{"formula": "Ca₅B₃O₉F", "sg": "Cm", "case": "shear strain of +4.5% between the [100] and [010] directions", "xc": "r²SCAN", "CBM effective mass [m0]": 0.58}
{"formula": "Pb3SSe2", "sg": "C2/c", "xc": "PET-OMAD-S (machine-learned potential)", "Voigt–Reuss–Hill shear modulus [GPa]": 23.03, "E_Hill [GPa]": 59.70, "Poisson's ratio from the Hill-averaged bulk and shear moduli": 0.296, "polycrystalline P-wave velocity [km s⁻¹]": 3.120, "speed of sound (shear waves, polycrystal) [km s⁻¹]": 1.680, "Debye temperature (elastic) [K]": 184.9}
{"formula": "Ti₆ScInN₂", "sg": "P4/mmm", "xc": "LDA", "remark": "doubtful: the average over energy may be far from the value at the Fermi level itself, and can even change the other way", "electronic density of states near the Fermi level (within about 0.2 eV) [states/eV per atom]": 0.952}
{"formula": "KNi2IO6", "sg": "R3", "xc": "PET-OMat-S (machine-learned potential)", "remark": "not the ground state", "elastic stiffness c44 [GPa]": 37.73, "Poisson's ratio from the Hill-averaged bulk and shear moduli": 0.314, "polycrystalline P-wave velocity [km s⁻¹]": 5.606, "speed of sound (shear waves, polycrystal) [km s⁻¹]": 2.918, "Debye temperature (elastic) [K]": 418.2}
{"formula": "La₃Si₂", "sg": "P4/mbm", "case": "using the Pu₃Si₂ cell parameters", "xc": "HSE", "electronic density of states near the Fermi level (within about 0.2 eV) [states/eV per atom]": 0.842}
{"formula": "Hf₃ScAs₂", "sg": "P-4m2", "xc": "PET-OMat-S (machine-learned potential)", "Voigt–Reuss–Hill shear modulus [GPa]": 48.70, "E_Hill [GPa]": 128.5, "elastic stiffness c11 [GPa]": 156.6, "elastic stiffness c12 [GPa]": 100.4, "elastic stiffness c13 [GPa]": 83.78, "elastic stiffness c33 [GPa]": 225.0}
{"formula": "Sc₂Rh₄Cu₂B", "sg": "I4/mmm", "xc": "LDA", "remark": "doubtful: it includes the strain energy of another functional's geometry", "E_f [eV per atom]": -0.7}
{"formula": "Zn₄S₂SeTe", "sg": "P3m1", "xc": "r²SCAN", "volume per atom [Å³/atom]": 23}
{"formula": "PtHgF₆", "sg": "R-3", "case": "+0.8% [0001] uniaxial strain", "xc": "HSE", "computed smallest valence-to-conduction band gap at the same k-point [eV]": 3.673, "energy difference ΔE with respect to the unstrained lattice [meV per atom]": 0.269, "axial stress under uniaxial loading (tensile positive) [GPa]": 0.217}
{"formula": "MgMn₂Hg₂Te₅", "sg": "Cm", "case": "using the MgCd₂Hg₂Te₅ cell parameters", "xc": "GGA-PBEsol", "remark": "doubtful: the gap is so narrow that the bands may be crossed or inverted", "computed Eg [eV]": 0.1}
{"formula": "Ti3Si4C7", "sg": "R3m", "xc": "GGA-PBEsol", "E_f [eV per atom]": -0.1}
{"formula": "Ir3B2", "sg": "Imma", "xc": "r²SCAN", "volume per atom [Å³/atom]": 12}